Calculated properties

compound; symmetry; functional; theoretical bandgap energy [eV]
rock-salt MgS; Fm-3m; GW (G₀W₀@PBEsol); 4.26